SrIn₂Bi (space group P4/mmm) by r2SCAN+rVV10 => In 5s orbital occupancy per atom 1.5, band center ε_5s − EF of occupied In states -4.90 eV, In 5p orbital occupancy per atom 1.9, band center ε_5p − EF of occupied In states -2.72 eV, Bi 6s orbital occupancy per atom 1.8, band center ε_6s − EF of occupied Bi states -10.85 eV
C9H10Br2N2O3 (space group P-1) by HSE06 => theoretical direct band gap 4.22 eV, theoretical electronic band gap Eg with SOC included 4.21 eV
Cs2Sr2BiAs (space group P4mm) by HSE06 => theoretical direct band gap 1.53 eV, theoretical electronic band gap Eg with SOC included 1.12 eV, theoretical Eg^dir (with SOC) 1.12 eV
Ti₄In₂ON (space group P-3m1) by r²SCAN => modulus of rigidity 81.0 GPa, Young's modulus E 206 GPa, Poisson's ratio σ 0.27, ρ_calc 6.56 g/cm^3, B 152 GPa, universal elastic anisotropy (AU) 0.17
RaSn(BO₃)₂ (space group R-3), Mössbauer signal from 119Sn nuclei by r²SCAN => Sn IS vs. CaSnO₃ or SnO₂ -0.13 mm/s, quadrupole splitting (QS) at the Sn site -0.13 mm/s, principal component of the electric field gradient at the tin site 1.51 ×10²¹ V/m², EFG asymmetry parameter η at the Sn site 0.00
Y2Ir4AlGe3 (space group P-4m2) by r²SCAN => reflectance at 450 nm 48 %, reflectance at 550 nm 47 %, reflectance at 633 nm 51 %, reflectance at 650 nm 52 %
Sn4Te3S (space group Pmn21) by r2SCAN+rVV10 => a-axis hole effective mass 0.24 m_0, effective hole mass along the crystallographic c axis 0.29 m_0, hole effective mass along b 0.36 m_0
Ca₂MgAsN (space group P4/mmm) by r²SCAN => average QTAIM atomic volume of Ca 13.2 Å³, average QTAIM atomic volume of Mg 7.0 Å³, average QTAIM atomic volume of As 42.2 Å³, average QTAIM atomic volume of N 20.1 Å³